Simulation summary

Compound  Theory  Remark  Common logarithm of the rate constant of the back reaction in s⁻¹ per site, at 300 °C and unit coverages
RuOF4_ads + AlH2_ads → RuOF3_ads + AlH2F_ads over Ru(0001)  harmonic transition-state theory on rev-vdW-DF2  this method missed its lab check on barriers; further bonds break past the saddle  -7.2
AlH3Cl(ads) → AlH2Cl(ads) + H(ads) on the Mo(110) surface  harmonic transition-state theory on RPBE//rev-vdW-DF2  the program warned about an electronic state; the barrier may be too low, as DFT didn't follow the whole path  4.0
reaction Ti(N(CH3)2)(Cp)* → Ti(N(CH3)2)* + (Cp)* on Si-terminated C54-TiSi2(111)  harmonic transition-state theory on optB88-vdW//rev-vdW-DF2  the same calculation in rev-vdW-DF2 missed its lab check on barriers; the surface itself rearranges; no saddle, and the path may rise further  5.1
the reaction MoOCl2* → MoCl2* + O* on Si-terminated hexagonal MoSi2(10-11)  harmonic transition-state theory on r²SCAN+rVV10//rev-vdW-DF2  the same calculation in rev-vdW-DF2 missed its lab check on barriers; a bond is so stretched that an adsorbate may be little more than its pieces  4.3